First-principles data

When the reaction HfCl4 → HfCl3* + Cl* at a full inhibitor layer of butylamine (bound by BuNH2 → C4H10N* + ½ H2; 2.5 per nm²), less one molecule per cell, on bare (0001) face of ruthenium (1.57 nm² slab cell, gas phase at 10 Pa) is calculated with transition-state theory on rev-vdW-DF2//r2SCAN+rVV10 (remark: not checked against measurements; the product can fall back, so it assumes a further step that takes 1 s; with estimated vibrations), the log10(net TOF / s⁻¹) at 150 °C, without competing reactions is -0.8, the log10(net TOF / s⁻¹) at 250 °C, without competing reactions is -0.5 and the log10(net TOF / s⁻¹) at 350 °C, without competing reactions is -0.4.
We ran hybrid DFT (HSE06) on interstitial H near the interface of amorphous Al2O3 on amorphous InGa3Zn2O8 (2.6 Å into the amorphous Al2O3 from interface 1, bonded to 1 O at charge +1, bonded to 1 Al at charge -1) (remark: one site in one model; one charge is only metastable; this method missed its lab check) and found that its Fermi level above the amorphous InGa3Zn2O8 VBM at which charge states +1 and 0 have equal formation energy is 5.82 eV, its (+1/0) charge transition level below the CBM of amorphous InGa3Zn2O8 is -2.96 eV, its Fermi level above the amorphous Al2O3 VBM at which charge states +1 and 0 have equal formation energy is 5.52 eV, its (+1/0) charge transition level below the CBM of amorphous Al2O3 is -0.08 eV, its Fermi level above the amorphous InGa3Zn2O8 VBM at which charge states +1 and -1 have equal formation energy is 4.08 eV and its (+1/-1) charge transition level below the CBM of amorphous InGa3Zn2O8 is -1.22 eV.
We ran PBEsol + Landauer transport on the fcc Cu(111) / MnP-type NiSi(010) junction (listed from the bottom up, matched at 16:3 surface cells, strained by up to 2.4%, each crystal's close-packed rows turned from the last one's by 9°) (remark: the same calculation in r2SCAN missed its lab check on sharp joins of pure metals; an idealized interface) and found that its area-specific resistance is 0.759 fΩ m², its ⟨R⟩ for electrons impinging from the bottom Cu lead is 56.2 %, its mean backscattering probability for electrons from the upper NiSi is 17.9 % and its areal Landauer conductance is 0.4884 ×10¹⁵ S/m².
We ran PBE0-D3(BJ)/SMD//B3LYP-D4 on the aqueous cleavage of the Si-O bond of SiF3-OSiH3 (a cluster model of SiO2) by water (helped by NH4⁺) (with 3 extra explicit water molecules and 1 M etchant, via an associative route) (remark: this method missed its lab check) and found that its overall free-energy barrier ΔG‡ (25 °C, largest climb from the reactants or any earlier minimum) is 44.8 kJ/mol and its lg(k/s⁻¹) per bond from Eyring theory at 25 °C and c(etchant) = 1 mol/L is 4.9.
When Zn grown pseudomorphically on Ta(110) is calculated with RPBE (remark: the same calculation in r2SCAN+rVV10 missed its lab check on wetting), the layer 1 addition energy per atom, relative to the equilibrium bulk metal (negative: wets) is -0.54 eV, the formation energy per atom of monolayer 2 relative to the unstrained bulk metal is -0.01 eV, the formation energy per atom of monolayer 3 relative to the unstrained bulk metal is 0.02 eV, the areal energy cost of depositing the first monolayer from the bulk metal (negative if favorable) is -1.10 J/m^2, the E_b per atom at 1 ML vs. free atoms (positive = bound) is 1.28 eV and the energy per atom for the first ML to go subsurface, under the outermost substrate layer is 1.12 eV.
We ran hybrid DFT (HSE06) on an O vacancy near the interface of SiO2 on Si0.75Ge0.25(001) at the in-plane lattice constant of Si (2.1 Å from interface 2 in a-SiO2, coordinated by 2 Si) (remark: one site in one model; one charge is only metastable; this method missed its lab check; includes rebonding) and found that its mass-weighted displacement ΔQ between charge states +2 and 0 is 21.1 amu^½ Å.
When the reaction In* + 3 F* + 2 HCOOH(g) → In vacancy + InF(HCOO)2(g) + 2 HF(g) at a top In atom (originally bonded to 3 O and 3 F) on fluorinated bixbyite In2O3(111) with 3.4 F/nm² (periodic surface cell, 1.78 nm² in area) is calculated with RPBE//r2SCAN+rVV10 (remark: r2SCAN+rVV10 missed its lab check on which materials etch), the overall reaction energy, normalised to the number of atoms removed is 3.18 eV.
We ran r2SCAN-D4//ωB97X-D3(BJ) on gaseous IrOBr (name: bromooxoiridium) and found that its electronic energy of the triplet state with respect to the singlet state is 0.26 eV.